DFT results

PET-OMAD-S (machine-learned potential) gives the (112̄0) surface plane of CdZnTe₂ in R3m, No. 160 (6.8 Å thick layer) a specific surface energy of 0.28 J m⁻².
PBEsol predicts that the (110) surface plane of tetragonal silicon(IV) sulfide in I4̄2d, No. 122 (8.0 Å thick layer) (remark: doubtful: it includes the strain energy of another functional's geometry) has a specific surface energy of 0.67 J m⁻².
LDA predicts that the (112̄0) surface plane of InVC₂ in R3m, No. 160 (6.8 Å thick layer) (remark: doubtful: it includes the strain energy of another functional's geometry) has a specific surface energy of 1.81 J m⁻².
r2SCAN gives the (100) surface plane of PtCu₆ in C2/m, No. 12 (4.3 Å thick layer) (remark: doubtful: it includes the strain energy of another functional's geometry) a specific surface energy of 1.62 J m⁻².
PBE+D3(BJ) predicts that the (001) surface plane of clinocervantite (antimony(III,V) oxide) (3.9 Å thick layer) (remark: doubtful: it includes the strain energy of another functional's geometry) has a specific surface energy of 1.09 J m⁻².
When the (10-10) surface of SiO2 (P3121) is measured, the surface energy is 1 J/m² (quartz, single crystal, (10-10) face). MACE-MPA-0 (machine-learned potential) predicts that the (101̄0) surface plane of low quartz (silicon dioxide) (7.2 Å thick layer) has a specific surface energy of 2.28 J m⁻².
PET-OMat-S (machine-learned potential) predicts that the (100) surface of TiNiGe2 in Pmn21 (5.8 Å film) has a specific surface energy of 1.09 J m⁻².
MACE-MPA-0 (machine-learned potential) gives the (110) surface plane of rocksalt zirconium mononitride in Fm3̄m, No. 225 (9.7 Å thick layer) a specific surface energy of 2.40 J m⁻².
MACE-MPA-0+D3(BJ) (machine-learned potential) predicts that the (110) surface of In2Si2O7 in C2/m (5.2 Å film) has a specific surface energy of 1.10 J m⁻².
WC predicts that the (100) surface plane of CuSeS in Pca2₁, No. 29 (6.0 Å thick layer) (remark: doubtful: it includes the strain energy of another functional's geometry) has a specific surface energy of 0.40 J m⁻².
LDA predicts that the (010) surface plane of TlBiCl₄ in Cmmm, No. 65 (15.2 Å thick layer) (remark: doubtful: it includes the strain energy of another functional's geometry) has a specific surface energy of 0.10 J m⁻².
LDA gives the (11-20) surface of Mg3ZnO4 in R-3m (6.0 Å film) (remark: doubtful: it includes the strain energy of another functional's geometry) a specific surface energy of 2.30 J m⁻².
optB88-vdW predicts that the (0001) surface plane of stannic oxide in P3₂21, No. 154 (10.6 Å thick layer) has a specific surface energy of 1.03 J m⁻².
PBEsol predicts that the (100) surface plane of CrSnO₄ in Cmmm, No. 65 (9.8 Å thick layer) has a specific surface energy of 1.24 J m⁻².
SevenNet-l3i5 (machine-learned potential) predicts that the (11-20) surface of MgMnMo2N4 in P-3m1 (4.3 Å film) has a specific surface energy of 1.80 J m⁻².
Experimentally, ZrO2 (amorphous) has a mean surface energy of 0.7 J/m² (surface enthalpy, derived from calorimetric data). PBE predicts that the (110) surface plane of anatase-type zirconium oxide (5.7 Å thick layer) has a specific surface energy of 1.28 J m⁻².
As measured, Pb (Fm-3m) has a mean surface energy of 0.56 J/m² (generally measured just below the melting point). r2SCAN predicts that the (101̄0) surface plane of hexagonal close-packed metallic lead (14.9 Å thick layer) has a specific surface energy of 0.29 J m⁻².
LDA predicts that the (100) surface plane of SrPd₂P₂ in I4/mmm, No. 139 (4.2 Å thick layer) (remark: doubtful: it includes the strain energy of another functional's geometry) has a specific surface energy of 1.00 J m⁻².
PBEsol predicts that the (100) surface of Si3C2Ge in I-4m2 (6.5 Å film) has a specific surface energy of 1.35 J m⁻².
MACE-MPA-0 (machine-learned potential) predicts that the (10-10) surface of CdMnTe2 in P-3m1 (7.3 Å film) (remark: not the ground state) has a specific surface energy of 0.17 J m⁻².
PBEsol gives the (111) surface plane of delta′-LiAl₃ (4.6 Å thick layer) a specific surface energy of 0.85 J m⁻².
r2SCAN gives the (001) surface plane of RuNi₂Si₆ in Immm, No. 71 (17.4 Å thick layer) (remark: doubtful: it includes the strain energy of another functional's geometry) a specific surface energy of 1.81 J m⁻².
r2SCAN gives the (111) surface plane of auricupride (AuCu₃) (8.6 Å thick layer) a specific surface energy of 1.28 J m⁻².
PBEsol predicts that the (110) surface plane of PtCuAl₄ in Cmme, No. 67 (4.4 Å thick layer) has a specific surface energy of 1.30 J m⁻².
MACE-MPA-0 (machine-learned potential) gives the (112̄0) surface plane of delafossite PdCoO₂ in R3̄m, No. 166 (4.2 Å thick layer) a specific surface energy of 0.83 J m⁻².
PBEsol gives the (11-20) surface of TiAlN2 in P3m1 (4.7 Å film) a specific surface energy of 1.81 J m⁻².
LDA predicts that the (110) surface plane of L10 NiCu in P4/mmm, No. 123 (10.5 Å thick layer) (remark: doubtful: it includes the strain energy of another functional's geometry) has a specific surface energy of 2.50 J m⁻².
revPBE gives the (110) surface of TiVSi4 in F222 (4.1 Å film) (remark: doubtful: it includes the strain energy of another functional's geometry) a specific surface energy of 1.69 J m⁻².
PET-OMat-S (machine-learned potential) predicts that the (100) surface plane of W₃Ge₂Si₄ in C2/m, No. 12 (16.0 Å thick layer) has a specific surface energy of 1.82 J m⁻².
PET-OMat-S (machine-learned potential) gives the (112̄0) surface plane of CuPt-ordered GaAlAs₂ (4.1 Å thick layer) a specific surface energy of 0.51 J m⁻².
LDA predicts that the (100) surface of ZrTiSi2 in Pmn21 (3.7 Å film) (remark: doubtful: it includes the strain energy of another functional's geometry) has a specific surface energy of 2.23 J m⁻².
In experiments on Fe (Im-3m), the mean surface energy is 2 J/m². PBE gives the (110) surface of bcc Fe in Im-3m (13.8 Å film) (remark: doubtful: it includes the strain energy of another functional's geometry) a specific surface energy of 2.46 J m⁻².